Computed values

r²SCAN+rVV10 predicts that ordered Mg₀.₆Hg₀.₄Se (space group No. 119) has a volume of 27.1 Å³ per atom.